Relaxed structures from a DFT study of Cu on Ga's site in Ga3AlAs4 (P-43m)

They can include metastable forms and reference structures, such as a clean host or a free molecule. Learned potentials proposed many of the starting structures, and made any amorphous part.

A periodic cell (Al12As48CuGa35, charge -1, atomic moments summing to 0.7 μB), relaxed in r2SCAN:
96
Lattice="5.6712 11.3425 5.6712 5.6712 5.6712 -11.3425 -5.6712 11.3425 -5.6712" pbc="T T T"
As 1.369 18.476 -15.56
Ga 2.836 11.34 -14.175
Ga 0 14.181 -14.179
Ga 2.818 22.662 -14.146
As 1.408 15.605 -12.758
As 4.236 18.42 -12.77
Ga 2.823 14.173 -11.352
Al -0.051 17.02 -11.362
Al 5.657 17.009 -11.352
Ga 2.791 19.863 -11.384
Ga 2.879 8.519 -11.304
Al 0.004 11.339 -11.343
Al 5.645 11.328 -11.331
As 4.326 9.893 -9.886
As 1.419 12.751 -9.922
As -1.422 15.584 -9.92
As 4.253 15.585 -9.928
As 1.402 18.419 -9.942
As 7.083 18.42 -9.928
As 4.245 21.257 -9.936
Ga 2.857 5.679 -8.457
Ga 0.012 8.5 -8.51
Cu 5.668 8.499 -8.5
Ga -2.827 11.334 -8.504
Ga 2.861 11.31 -8.539
Ga -0.01 14.168 -8.507
Ga 5.672 14.158 -8.507
Ga 2.826 17.011 -8.519
Ga 8.51 17.009 -8.501
Ga 5.672 19.844 -8.506
Ga 2.836 22.681 -8.508
As 7.038 9.897 -7.151
As 4.304 7.111 -7.138
As 1.435 9.911 -7.092
As -1.409 12.745 -7.086
As 4.25 12.743 -7.088
As 1.411 15.59 -7.092
As 7.088 15.587 -7.085
As 4.253 18.42 -7.09
As 9.932 18.421 -7.079
As 1.412 21.26 -7.089
As 7.097 21.257 -7.078
As 4.254 24.097 -7.085
Al 0.002 5.664 -5.664
Ga 2.865 8.454 -5.705
Al 0.01 11.327 -5.682
Al 5.697 11.318 -5.695
Ga 2.833 14.171 -5.678
Ga 8.519 14.175 -5.662
Al -0.015 16.997 -5.672
Al 5.682 17.015 -5.665
Ga 2.832 19.842 -5.674
Al -5.642 11.356 -5.646
Ga -2.86 14.138 -5.65
As 1.417 7.084 -4.255
As -1.415 9.924 -4.263
As 4.255 9.911 -4.277
As 1.418 12.746 -4.256
As 7.084 12.753 -4.255
As -1.429 15.586 -4.255
As 4.258 15.591 -4.259
As 1.41 18.416 -4.259
As 4.258 21.258 -4.259
As 9.926 15.606 -4.25
As 7.107 18.42 -4.246
Ga -2.873 11.356 -2.876
Ga 0.004 2.829 -2.823
Ga 2.818 5.655 -2.833
Ga -0.004 8.503 -2.844
Ga 5.664 8.499 -2.848
Ga 2.84 11.318 -2.847
Ga -0.012 14.165 -2.84
Ga 5.668 14.171 -2.832
Ga 2.836 17.005 -2.838
Ga 0.007 19.846 -2.833
As 1.414 4.245 -1.401
As -1.415 7.091 -1.422
As 4.248 7.077 -1.421
As 1.412 9.917 -1.417
As 4.248 12.744 -1.421
As 1.413 15.587 -1.418
As 7.077 15.585 -1.412
As -1.41 18.431 -1.421
As 4.259 18.418 -1.42
As 1.419 21.266 -1.414
Ga 2.83 8.492 0.003
Al 5.668 11.335 0
Ga 2.836 14.171 0
Ga 8.498 14.172 0.004
Al -0.002 17.011 -0.002
Ga 2.842 19.844 -0.007
As 1.419 7.072 1.416
As 4.254 9.917 1.416
As 7.086 12.745 1.422
As 4.254 15.588 1.421
As 1.418 18.425 1.415

A periodic cell (Al6As24CuGa17, charge +1, net moment 3 μB), relaxed in HSE06:
48
Lattice="-5.6712 -5.6712 5.6712 -5.6712 5.6712 5.6712 -5.6712 0 -11.3425" pbc="T T T"
As -7.083 1.439 -7.105
Ga -8.502 -2.819 -5.676
Al -11.322 -0.007 -5.663
Al -5.639 0.018 -5.683
Ga -8.508 2.849 -5.668
As -7.081 -1.402 -4.272
As -9.923 1.414 -4.252
As -9.935 -4.221 -4.227
As -12.743 -1.446 -4.228
Ga -8.499 -0.001 -2.856
Cu -11.344 -2.839 -2.83
Ga -14.179 -0.003 -2.817
Ga -2.834 -0.009 -2.838
Ga -11.341 2.842 -2.834
Ga -5.669 2.833 -2.829
As -15.602 -1.399 -1.394
As -9.936 -1.444 -1.443
As -4.253 -1.419 -1.419
As -12.759 1.417 -1.416
As -7.092 1.412 -1.416
As -9.919 4.252 -1.414
Ga -8.499 -2.855 -0.005
Al -11.358 -0.007 -0.008
Al -5.673 -0.005 -0.006
Al -0.03 0.021 0.015
Ga -8.5 2.83 0.003
As -9.918 -4.246 1.424
As -12.762 -1.41 1.421
As -7.089 -1.415 1.41
As -9.917 1.402 1.407
As -4.267 1.418 1.417
As -7.082 4.25 1.42
Ga -5.666 -2.841 2.827
Ga -8.503 -0.006 2.835
Ga -2.828 0.008 2.812
Ga -11.335 2.834 2.821
Ga -5.672 2.837 2.848
Ga -14.182 0.01 2.858
As -7.091 -4.247 4.247
As -9.92 -1.413 4.259
As -4.251 -1.411 4.252
As -12.74 1.419 4.254
As -7.087 1.403 4.263
Ga -8.509 -2.853 5.672
Al -11.338 -0.006 5.678
Ga -8.508 2.828 5.665
As -9.916 1.41 7.085
As -7.092 4.25 7.086

A periodic cell (Al6As24CuGa17, net moment 2 μB), relaxed in HSE06:
48
Lattice="-5.6712 -5.6712 5.6712 -5.6712 5.6712 5.6712 -5.6712 0 -11.3425" pbc="T T T"
As -7.078 -1.387 -9.922
Ga -8.488 0.032 -8.488
As -9.912 -1.416 -7.089
As -7.109 1.51 -7.089
As -9.934 4.261 -7.065
Ga -8.477 -2.857 -5.701
Al -5.684 0.046 -5.7
Al -11.316 -5.626 -5.644
Al -11.328 -0.034 -5.644
Ga -8.535 2.825 -5.643
As -7.08 -1.408 -4.284
As -4.25 1.413 -4.254
As -9.9 -4.169 -4.248
As -12.741 -1.461 -4.201
As -9.944 1.411 -4.235
Ga -8.514 -0.026 -2.853
Cu -11.334 -2.923 -2.841
Ga -5.674 -2.831 -2.85
Ga -14.173 -0.02 -2.823
Ga -2.831 -0.005 -2.835
Ga -5.669 2.83 -2.837
Ga -11.34 2.853 -2.835
As -9.952 -1.457 -1.453
As -4.253 -1.423 -1.415
As -12.736 1.411 -1.439
As -7.101 1.409 -1.425
As -9.926 4.284 -1.423
Ga -8.511 -2.852 -0.015
Al -11.356 -0.029 -0.018
Al -5.675 0.002 -0.005
Ga -8.516 2.841 -0.011
As -12.764 -1.42 1.423
As -7.093 -1.416 1.407
As -9.928 1.402 1.402
As -4.261 1.409 1.418
As -7.083 4.247 1.417
Ga -5.668 -2.835 2.837
Ga -14.186 0.028 2.81
Ga -8.506 0.001 2.836
Ga -5.664 2.834 2.848
As -12.749 1.412 4.249
As -7.082 -4.256 4.257
As -9.92 -1.417 4.265
As -7.08 1.398 4.274
Ga -8.498 -2.85 5.685
Al -11.338 0.004 5.676
Ga -8.494 2.841 5.681
As -9.913 1.414 7.095

A periodic cell (Al6As24CuGa17, charge -2), relaxed in HSE06:
48
Lattice="-5.6712 -5.6712 5.6712 -5.6712 5.6712 5.6712 -5.6712 0 -11.3425" pbc="T T T"
As -7.079 -1.4 -9.923
Ga -8.477 0.01 -8.437
As -9.93 -1.425 -7.063
As -7.027 1.451 -7.133
Al -5.734 0.006 -5.684
Ga -8.474 2.765 -5.701
Ga -8.535 -2.904 -5.643
As -9.981 -4.22 -4.21
As -12.703 -1.458 -4.217
As -7.109 -1.431 -4.244
As -9.927 1.404 -4.249
Cu -11.338 -2.834 -2.838
Ga -5.696 -2.83 -2.819
Ga -8.54 -0.03 -2.786
Ga -2.834 0.019 -2.836
Ga -11.34 2.825 -2.836
As -9.976 -1.456 -1.455
As -7.118 -4.263 -1.417
As -15.569 -1.429 -1.426
As -4.25 -1.41 -1.41
As -12.752 1.404 -1.422
As -7.076 1.428 -1.421
As -9.932 4.272 -1.418
Ga -8.536 -2.779 -0.029
Al -16.948 0.005 0.015
Al -11.299 -0.02 -0.026
Al -5.664 0.017 0.011
Ga -8.517 2.842 -0.011
As -9.923 -4.262 1.391
As -12.751 -1.426 1.391
As -7.078 -1.412 1.427
As -9.936 1.435 1.43
As -4.221 1.409 1.417
As -7.088 4.261 1.411
Ga -11.337 -2.832 2.811
Ga -14.205 0.009 2.766
Ga -8.506 0.015 2.837
Ga -5.642 2.842 2.82
Ga -5.674 -2.832 2.861
As -9.934 -1.412 4.247
As -7.072 1.435 4.241
As -7.085 -4.263 4.282
Ga -8.474 -2.779 5.699
Al -11.347 0.018 5.662
Al -5.71 -0.02 5.699
Ga -8.494 2.842 5.681
As -9.932 1.428 7.094
Ga -8.468 -0.03 8.456

A periodic cell (Al6As24CuGa17, charge -1, net moment 1 μB), relaxed in HSE06 with forces of up to 0.10 eV/Å left:
48
Lattice="-5.6712 -5.6712 5.6712 -5.6712 5.6712 5.6712 -5.6712 0 -11.3425" pbc="T T T"
As -7.076 -1.395 -9.918
Ga -8.474 0.049 -8.479
As -9.887 -1.41 -7.078
As -7.081 1.515 -7.094
Ga -8.472 -2.873 -5.683
Al -5.683 0.049 -5.7
Ga -8.536 2.813 -5.656
Al -11.314 -5.627 -5.648
Al -11.356 -0.063 -5.633
As -9.937 -4.165 -4.252
As -7.075 -1.401 -4.271
As -12.756 -1.522 -4.243
As -9.941 1.388 -4.235
As -4.249 1.416 -4.243
Ga -14.144 -0.058 -2.856
Cu -11.332 -2.834 -2.833
Ga -5.67 -2.831 -2.845
Ga -8.541 -0.061 -2.807
Ga -2.834 -0.007 -2.832
Ga -11.337 2.834 -2.834
Ga -5.691 2.837 -2.847
As -7.088 -4.244 -1.414
As -9.94 -1.508 -1.407
As -4.263 -1.415 -1.404
As -12.732 1.388 -1.435
As -7.1 1.403 -1.428
As -9.922 4.28 -1.427
Ga -8.494 -2.818 0.021
Al -11.318 -0.05 -0.021
Al -5.677 0.012 0.015
Ga -8.51 2.843 -0.012
As -12.782 -1.414 1.417
As -7.071 -1.415 1.44
As -9.93 1.41 1.401
As -4.253 1.424 1.418
As -7.077 4.257 1.411
Ga -8.504 0.014 2.839
Ga -14.202 0.053 2.796
Ga -5.675 2.83 2.848
Ga -5.643 -2.827 2.853
As -7.082 -4.255 4.245
As -9.936 -1.415 4.239
As -7.077 1.401 4.287
As -4.27 4.26 4.266
Ga -8.516 -2.827 5.651
Al -11.335 0.014 5.662
Ga -8.499 2.843 5.689
As -9.909 1.404 7.104

A periodic cell (Al6As24CuGa17, charge +2), relaxed in HSE06 with forces of up to 0.15 eV/Å left:
48
Lattice="-5.6712 -5.6712 5.6712 -5.6712 5.6712 5.6712 -5.6712 0 -11.3425" pbc="T T T"
As -7.086 -1.376 -9.925
As -7.158 1.577 -7.059
As -9.954 4.269 -7.051
Ga -8.435 -2.84 -5.77
Al -11.32 -0.063 -5.658
Al -5.669 0.063 -5.708
Ga -8.597 2.847 -5.595
As -9.88 -4.097 -4.292
As -7.086 -1.404 -4.314
As -12.763 -1.513 -4.236
As -9.978 1.388 -4.223
As -4.263 1.414 -4.242
Ga -8.532 -0.065 -2.88
Cu -11.346 -2.994 -2.847
Ga -14.179 -0.059 -2.818
Ga -2.843 -0.03 -2.844
Ga -5.702 2.812 -2.835
Ga -11.351 2.856 -2.844
As -12.726 1.387 -1.471
As -9.962 -1.511 -1.445
As -4.264 -1.438 -1.43
As -7.138 1.384 -1.438
As -9.945 4.297 -1.435
Ga -8.495 -2.899 0.011
Al -11.386 -0.058 -0.026
Al -5.687 -0.018 -0.025
Ga -8.529 2.828 -0.024
As -12.796 -1.409 1.433
As -7.1 -1.417 1.402
As -9.936 1.386 1.381
As -4.296 1.41 1.405
As -7.097 4.23 1.415
Ga -5.656 -2.849 2.814
Ga -14.203 0.047 2.835
Ga -8.521 -0.015 2.827
Ga -2.821 0.053 2.814
Ga -11.352 2.831 2.798
Ga -5.684 2.826 2.855
As -7.09 -4.25 4.228
As -4.231 -1.409 4.229
As -12.742 1.415 4.247
As -9.941 -1.42 4.252
As -7.095 1.38 4.278
Ga -8.542 -2.902 5.64
Al -5.689 -5.613 5.687
Al -11.351 -0.017 5.679
Ga -8.504 2.83 5.673
As -9.902 1.392 7.085

A periodic cell (Al6As24CuGa17, charge +4), relaxed in HSE06:
48
Lattice="-5.6712 -5.6712 5.6712 -5.6712 5.6712 5.6712 -5.6712 0 -11.3425" pbc="T T T"
As -7.123 1.488 -7.101
Ga -8.462 -2.784 -5.708
Al -11.318 -0.033 -5.666
Al -5.601 0.055 -5.691
Ga -8.547 2.886 -5.635
As -7.062 -1.386 -4.288
As -9.907 -4.162 -4.22
As -12.781 -1.512 -4.229
As -9.942 1.392 -4.244
Ga -8.482 -0.007 -2.874
Cu -11.348 -2.824 -2.826
Ga -14.194 -0.011 -2.799
Ga -2.831 -0.024 -2.84
Ga -11.339 2.848 -2.834
Ga -5.682 2.821 -2.817
As -9.901 -1.509 -1.437
As -15.622 -1.383 -1.379
As -4.242 -1.414 -1.423
As -12.743 1.399 -1.425
As -7.105 1.41 -1.41
As -9.921 4.26 -1.412
Ga -8.449 -2.894 0.037
Al -11.368 -0.032 -0.007
Al -5.672 -0.021 -0.018
Ga -8.496 2.822 0.012
As -9.913 -4.225 1.444
As -12.772 -1.405 1.438
As -7.074 -1.399 1.417
As -1.42 -1.414 1.415
As -9.903 1.388 1.397
As -4.293 1.435 1.418
As -7.085 4.254 1.429
Ga -5.649 -2.851 2.809
Ga -8.504 -0.027 2.833
Ga -2.829 0.025 2.772
Ga -11.316 2.828 2.803
Ga -14.18 0.024 2.897
Ga -5.694 2.829 2.865
As -7.091 -4.223 4.229
As -9.937 -1.399 4.248
As -4.243 -1.407 4.24
As -12.713 1.433 4.249
As -7.096 1.387 4.272
Ga -8.558 -2.889 5.626
Al -5.737 -5.615 5.695
Al -11.34 -0.022 5.687
Ga -8.508 2.814 5.654
As -9.904 1.405 7.076

A periodic cell (Al6As24CuGa17, charge +3, net moment 1 μB), relaxed in HSE06:
48
Lattice="-5.6712 -5.6712 5.6712 -5.6712 5.6712 5.6712 -5.6712 0 -11.3425" pbc="T T T"
As -7.143 1.514 -7.091
Ga -8.46 -2.813 -5.737
Al -11.325 -0.052 -5.662
Al -5.629 0.049 -5.705
Ga -8.571 2.867 -5.629
As -9.903 -4.152 -4.255
As -7.08 -1.395 -4.306
As -9.961 1.392 -4.244
Ga -8.513 -0.037 -2.885
Cu -11.351 -2.89 -2.844
Ga -14.194 -0.036 -2.813
Ga -2.843 -0.032 -2.845
Ga -11.353 2.843 -2.844
Ga -5.699 2.811 -2.831
As -9.936 -1.505 -1.437
As -4.26 -1.429 -1.429
As -12.748 1.394 -1.446
As -7.13 1.391 -1.428
As -9.936 4.266 -1.429
Ga -8.476 -2.901 0.018
Al -11.384 -0.046 -0.021
Al -5.688 -0.023 -0.025
Ga -8.518 2.819 -0.008
As -9.928 -4.245 1.434
As -12.788 -1.41 1.432
As -7.095 -1.413 1.406
As -1.424 -1.405 1.409
As -9.927 1.383 1.386
As -4.303 1.417 1.405
As -7.096 4.239 1.417
Ga -5.659 -2.854 2.807
Ga -8.518 -0.024 2.826
Ga -2.834 0.028 2.778
Ga -11.337 2.828 2.797
Ga -14.191 0.023 2.869
Ga -5.696 2.823 2.855
As -7.097 -4.24 4.223
As -9.945 -1.415 4.244
As -4.245 -1.409 4.233
As -12.731 1.421 4.243
As -7.1 1.379 4.272
As -4.289 4.276 4.285
Ga -8.556 -2.9 5.627
Al -5.725 -5.626 5.682
Al -11.35 -0.023 5.677
Ga -8.514 2.816 5.658
As -7.115 -1.513 7.108
As -9.911 1.395 7.077

A periodic cell (Al6As24CuGa17), relaxed in HSE06:
48
Lattice="-5.6712 -5.6712 5.6712 -5.6712 5.6712 5.6712 -5.6712 0 -11.3425" pbc="T T T"
As -7.073 -1.369 -9.912
Ga -8.471 0.092 -8.501
As -9.875 -1.39 -7.094
As -7.12 1.585 -7.053
As -9.952 4.281 -7.052
Ga -8.422 -2.841 -5.743
Al -5.664 0.086 -5.702
Al -11.339 -5.584 -5.64
Al -11.359 -0.082 -5.642
Ga -8.59 2.844 -5.601
As -9.888 -4.093 -4.277
As -7.06 -1.394 -4.298
As -9.971 1.363 -4.217
Cu -11.34 -2.874 -2.838
Ga -14.145 -0.082 -2.848
Ga -8.54 -0.089 -2.835
Ga -2.831 -0.01 -2.834
Ga -5.714 2.827 -2.85
Ga -11.34 2.853 -2.836
As -12.71 1.364 -1.458
As -9.915 -1.575 -1.395
As -4.243 -1.427 -1.408
As -7.124 1.384 -1.433
As -9.933 4.301 -1.43
Al -11.328 -0.079 -0.027
Al -5.676 -0.001 -0.005
Ga -8.522 2.842 -0.025
Ga -8.449 -2.844 0.054
As -9.914 -4.244 1.434
As -12.802 -1.394 1.429
As -7.05 -1.414 1.446
As -9.927 1.393 1.387
As -4.276 1.426 1.407
As -7.093 4.242 1.412
Ga -5.624 -2.837 2.849
Ga -8.508 0 2.834
Ga -14.201 0.088 2.827
Ga -11.327 2.84 2.818
Ga -5.682 2.836 2.856
As -7.09 -4.241 4.241
As -9.963 -1.416 4.226
As -12.733 1.426 4.265
As -7.083 1.39 4.282
Ga -8.56 -2.842 5.616
Al -11.334 0 5.678
Ga -8.485 2.843 5.693
As -7.105 -1.575 7.077
As -9.889 1.392 7.103

A periodic cell (Al6As24CuGa17, charge +1, net moment 1 μB), relaxed in HSE06:
48
Lattice="-5.6712 -5.6712 5.6712 -5.6712 5.6712 5.6712 -5.6712 0 -11.3425" pbc="T T T"
As -7.068 -1.371 -9.915
Ga -8.478 0.068 -8.517
As -9.884 -1.396 -7.094
As -7.133 1.554 -7.046
Ga -8.428 -2.83 -5.737
Al -5.643 0.072 -5.692
Al -11.34 -5.596 -5.642
Al -11.32 -0.05 -5.645
Ga -8.572 2.86 -5.598
As -9.875 -4.111 -4.266
As -7.062 -1.393 -4.294
As -12.751 -1.511 -4.226
As -9.956 1.394 -4.216
Ga -8.514 -0.05 -2.856
Cu -11.338 -2.943 -2.832
Ga -14.156 -0.044 -2.812
Ga -2.824 -0.011 -2.831
Ga -5.687 2.83 -2.826
Ga -11.332 2.867 -2.831
As -9.933 -1.511 -1.423
As -15.614 -1.39 -1.376
As -4.241 -1.423 -1.409
As -12.71 1.397 -1.449
As -7.114 1.395 -1.422
As -9.92 4.299 -1.423
Ga -8.469 -2.866 0.027
Al -11.354 -0.046 -0.014
Al -5.67 -0.002 -0.006
Ga -8.509 2.845 -0.011
As -9.912 -4.242 1.44
As -12.779 -1.399 1.442
As -7.072 -1.41 1.423
As -9.916 1.395 1.392
As -4.273 1.425 1.414
As -7.079 4.246 1.423
Ga -5.635 -2.834 2.834
Ga -8.501 0 2.839
Ga -14.181 0.067 2.846
Ga -11.321 2.844 2.817
Ga -5.673 2.838 2.863
As -7.076 -4.241 4.241
As -9.927 -1.411 4.259
As -12.722 1.429 4.262
As -7.079 1.391 4.288
Ga -8.524 -2.867 5.648
Al -11.329 0.001 5.687
Ga -8.485 2.844 5.69
As -9.887 1.401 7.102

A periodic cell (Al6As24CuGa17, charge +1, net moment 3 μB), relaxed in DD-RSH-CAM with forces of up to 0.11 eV/Å left:
48
Lattice="-5.6712 -5.6712 5.6712 -5.6712 5.6712 5.6712 -5.6712 0 -11.3425" pbc="T T T"
As -7.083 1.429 -7.095
Ga -8.502 -2.82 -5.676
Al -11.322 -0.005 -5.665
Al -5.636 0.017 -5.681
Ga -8.508 2.849 -5.668
As -7.077 -1.399 -4.276
As -9.926 1.412 -4.255
As -9.935 -4.23 -4.237
As -12.743 -1.437 -4.239
Ga -8.499 -0.002 -2.855
Cu -11.345 -2.838 -2.829
Ga -14.178 -0.004 -2.818
Ga -2.834 -0.009 -2.838
Ga -11.341 2.842 -2.834
Ga -5.67 2.833 -2.829
As -15.604 -1.396 -1.39
As -9.935 -1.436 -1.431
As -4.255 -1.417 -1.417
As -12.757 1.414 -1.414
As -7.09 1.409 -1.414
As -9.92 4.254 -1.411
Ga -8.498 -2.855 -0.004
Al -11.359 -0.006 -0.007
Al -5.673 -0.006 -0.007
Al -0.033 0.02 0.014
Ga -8.5 2.83 0.003
As -9.92 -4.248 1.422
As -12.76 -1.407 1.42
As -7.085 -1.411 1.408
As -9.919 1.4 1.405
As -4.271 1.416 1.413
As -7.08 4.252 1.418
Ga -5.666 -2.841 2.826
Ga -8.503 -0.007 2.835
Ga -2.828 0.008 2.812
Ga -11.336 2.834 2.821
Ga -5.671 2.837 2.849
Ga -14.183 0.01 2.858
As -7.089 -4.249 4.249
As -9.924 -1.41 4.262
As -4.253 -1.408 4.253
As -12.736 1.415 4.257
As -7.084 1.401 4.265
Ga -8.51 -2.853 5.672
Al -11.338 -0.006 5.678
Ga -8.508 2.828 5.665
As -9.919 1.407 7.082
As -7.09 4.252 7.083

A periodic cell (Al6As24CuGa17, net moment 2 μB), relaxed in DD-RSH-CAM with forces of up to 0.19 eV/Å left:
48
Lattice="-5.6712 -5.6712 5.6712 -5.6712 5.6712 5.6712 -5.6712 0 -11.3425" pbc="T T T"
As -7.075 -1.377 -9.922
Ga -8.486 0.037 -8.479
As -9.916 -1.414 -7.093
As -7.123 1.495 -7.053
As -9.94 4.258 -7.072
Al -11.309 -5.63 -5.652
Ga -8.467 -2.848 -5.712
Al -11.327 -0.026 -5.656
Al -5.691 0.042 -5.694
Ga -8.543 2.835 -5.634
As -9.885 -4.184 -4.287
As -7.075 -1.411 -4.281
As -4.251 1.401 -4.251
As -12.763 -1.432 -4.241
As -9.95 1.41 -4.237
Ga -8.508 -0.017 -2.859
Cu -11.336 -2.941 -2.837
Ga -5.676 -2.835 -2.842
Ga -14.179 -0.014 -2.821
Ga -2.831 -0.017 -2.833
Ga -5.665 2.828 -2.839
Ga -11.34 2.856 -2.836
As -9.919 -1.42 -1.405
As -4.257 -1.426 -1.41
As -12.731 1.409 -1.441
As -7.096 1.408 -1.422
As -9.93 4.293 -1.424
Ga -8.503 -2.869 -0.001
Al -11.36 -0.017 -0.005
Al -5.677 -0.003 -0.006
Ga -8.518 2.844 -0.017
As -12.762 -1.418 1.427
As -7.091 -1.414 1.411
As -9.928 1.408 1.402
As -4.264 1.4 1.413
As -7.079 4.244 1.411
Ga -5.673 -2.838 2.842
Ga -14.19 0.034 2.8
Ga -8.506 0.003 2.837
Ga -5.664 2.829 2.84
As -7.084 -4.266 4.256
As -9.923 -1.416 4.259
As -12.747 1.403 4.253
As -7.08 1.402 4.274
Ga -8.505 -2.861 5.676
Al -11.335 -0.001 5.676
Ga -8.492 2.843 5.689
As -9.92 1.414 7.094

A periodic cell (Al6As24CuGa17, charge -2), relaxed in DD-RSH-CAM:
48
Lattice="-5.6712 -5.6712 5.6712 -5.6712 5.6712 5.6712 -5.6712 0 -11.3425" pbc="T T T"
As -7.077 -1.396 -9.927
Ga -8.478 0.007 -8.437
As -9.934 -1.423 -7.059
As -7.027 1.442 -7.125
Al -5.735 0.002 -5.681
Ga -8.475 2.764 -5.7
Ga -8.534 -2.905 -5.645
As -9.931 1.402 -4.251
As -4.254 1.404 -4.284
As -9.98 -4.228 -4.217
As -12.705 -1.448 -4.226
As -7.109 -1.43 -4.244
Cu -11.338 -2.832 -2.838
Ga -5.697 -2.831 -2.815
Ga -8.538 -0.027 -2.785
Ga -2.834 0.018 -2.836
Ga -11.34 2.827 -2.836
As -7.118 -4.267 -1.413
As -15.569 -1.428 -1.426
As -9.974 -1.446 -1.446
As -4.252 -1.408 -1.407
As -12.748 1.402 -1.419
As -7.072 1.426 -1.419
As -9.934 4.276 -1.414
Ga -8.535 -2.778 -0.027
Al -16.947 0.001 0.012
Al -11.297 -0.015 -0.022
Al -5.664 0.017 0.011
Ga -8.516 2.842 -0.012
As -12.748 -1.424 1.387
As -7.074 -1.41 1.425
As -9.938 1.436 1.431
As -4.221 1.405 1.413
As -7.086 4.263 1.408
Ga -11.336 -2.833 2.808
Ga -14.204 0.007 2.765
Ga -8.506 0.014 2.837
Ga -5.641 2.842 2.817
Ga -5.675 -2.833 2.863
As -9.938 -1.41 4.248
As -7.07 1.436 4.24
As -7.084 -4.268 4.286
Ga -8.475 -2.778 5.696
Al -11.347 0.018 5.662
Al -5.712 -0.015 5.694
Ga -8.494 2.841 5.681
As -9.937 1.426 7.091
Ga -8.469 -0.027 8.455

A periodic cell (Al6As24CuGa17, charge -1, net moment 1 μB), relaxed in DD-RSH-CAM:
48
Lattice="-5.6712 -5.6712 5.6712 -5.6712 5.6712 5.6712 -5.6712 0 -11.3425" pbc="T T T"
As -7.072 -1.387 -9.919
Ga -8.49 0.024 -8.467
As -9.918 -1.413 -7.072
As -7.087 1.452 -7.071
As -9.921 4.251 -7.084
Ga -8.484 -2.868 -5.687
Al -5.706 0.02 -5.675
Ga -8.524 2.802 -5.654
As -9.919 -4.22 -4.268
As -7.085 -1.422 -4.256
As -4.25 1.409 -4.263
As -9.942 1.387 -4.237
Ga -5.679 2.835 -2.855
Cu -11.34 -2.831 -2.833
Ga -5.678 -2.83 -2.823
Ga -8.52 -0.035 -2.801
Ga -2.833 0.001 -2.834
Ga -11.339 2.833 -2.835
As -9.914 -1.454 -1.388
As -4.246 -1.417 -1.402
As -12.734 1.389 -1.43
As -7.081 1.417 -1.417
As -9.939 4.283 -1.419
Ga -8.486 -2.818 0.02
Al -16.974 0.019 0.009
Al -11.31 -0.022 -0.008
Al -5.669 0.004 0.004
Ga -8.52 2.842 -0.016
As -12.762 -1.414 1.405
As -7.061 -1.41 1.439
As -9.933 1.426 1.422
As -4.248 1.409 1.41
As -7.09 4.252 1.408
Ga -14.191 0.022 2.799
Ga -8.506 0.01 2.839
Ga -5.659 2.839 2.829
Ga -5.658 -2.838 2.86
As -9.949 -1.408 4.24
As -7.086 -4.264 4.268
As -12.761 1.408 4.263
As -7.076 1.425 4.254
Ga -8.521 -2.817 5.655
Al -11.343 0.006 5.673
Al -5.699 -0.023 5.685
Ga -8.49 2.841 5.691
As -7.091 -1.456 7.065
As -9.926 1.415 7.094
Ga -8.485 -0.034 8.475

A periodic cell (Al6As24CuGa17, charge +2), relaxed in DD-RSH-CAM with forces of up to 0.18 eV/Å left:
48
Lattice="-5.6712 -5.6712 5.6712 -5.6712 5.6712 5.6712 -5.6712 0 -11.3425" pbc="T T T"
As -7.084 -1.369 -9.927
As -7.157 1.571 -7.042
As -9.958 4.273 -7.049
Ga -8.433 -2.842 -5.774
Al -11.321 -0.064 -5.661
Al -5.67 0.064 -5.706
Ga -8.601 2.847 -5.591
As -9.883 -4.099 -4.306
As -7.082 -1.402 -4.318
As -9.983 1.383 -4.223
As -4.264 1.411 -4.242
Ga -8.535 -0.071 -2.878
Cu -11.348 -2.993 -2.844
Ga -14.175 -0.065 -2.821
Ga -2.842 -0.031 -2.844
Ga -5.703 2.81 -2.835
Ga -11.35 2.859 -2.844
As -12.721 1.381 -1.472
As -9.959 -1.507 -1.429
As -4.266 -1.437 -1.427
As -7.137 1.38 -1.436
As -9.947 4.304 -1.434
Ga -8.492 -2.9 0.014
Al -11.385 -0.059 -0.023
Al -5.688 -0.019 -0.026
Ga -8.53 2.829 -0.027
As -12.795 -1.405 1.434
As -7.095 -1.413 1.402
As -9.937 1.384 1.378
As -4.3 1.406 1.401
As -7.094 4.232 1.412
Ga -5.655 -2.85 2.815
Ga -8.521 -0.016 2.828
Ga -14.207 0.055 2.831
Ga -2.818 0.06 2.818
Ga -11.352 2.829 2.798
Ga -5.683 2.824 2.855
As -7.089 -4.253 4.228
As -4.232 -1.405 4.229
As -9.946 -1.416 4.253
As -12.738 1.412 4.251
As -7.093 1.379 4.281
Ga -8.544 -2.903 5.636
Al -5.687 -5.61 5.686
Al -11.351 -0.017 5.68
Ga -8.502 2.83 5.676
As -7.093 -1.509 7.09
As -9.903 1.388 7.084

A periodic cell (Al6As24CuGa17, charge +4), relaxed in DD-RSH-CAM:
48
Lattice="-5.6712 -5.6712 5.6712 -5.6712 5.6712 5.6712 -5.6712 0 -11.3425" pbc="T T T"
As -7.147 1.457 -7.064
As -9.959 4.288 -7.042
Ga -8.45 -2.787 -5.713
Al -11.313 -0.035 -5.67
Al -5.594 0.056 -5.688
Ga -8.561 2.88 -5.629
As -9.886 -4.184 -4.254
As -7.052 -1.386 -4.292
As -9.956 1.388 -4.236
Ga -8.48 -0.009 -2.879
Cu -11.349 -2.824 -2.823
Ga -14.196 -0.014 -2.797
Ga -2.83 -0.025 -2.838
Ga -5.678 2.819 -2.819
Ga -11.341 2.858 -2.83
As -9.881 -1.48 -1.409
As -4.246 -1.408 -1.418
As -12.734 1.391 -1.428
As -7.102 1.409 -1.413
As -9.918 4.27 -1.41
Ga -8.448 -2.894 0.038
Al -11.371 -0.036 -0.005
Al -5.675 -0.017 -0.021
Ga -8.498 2.824 0.004
As -9.91 -4.232 1.442
As -12.776 -1.409 1.434
As -7.067 -1.393 1.416
As -1.42 -1.407 1.411
As -9.902 1.385 1.39
As -4.298 1.433 1.413
As -7.084 4.257 1.422
Ga -5.653 -2.855 2.807
Ga -8.504 -0.026 2.833
Ga -2.834 0.027 2.768
Ga -11.309 2.824 2.806
Ga -14.176 0.031 2.897
Ga -5.7 2.829 2.862
As -7.093 -4.227 4.232
As -9.942 -1.395 4.249
As -4.243 -1.412 4.242
As -12.708 1.432 4.259
As -7.095 1.383 4.276
Ga -8.558 -2.889 5.628
Al -5.742 -5.612 5.694
Al -11.337 -0.022 5.688
Ga -8.506 2.816 5.659
As -7.125 -1.484 7.084
As -9.906 1.404 7.073
